* NiZn2 (space group Pnma): r2SCAN (ρλ)_max (worst transport axis) 19.7 ×10⁻¹⁶ Ω m²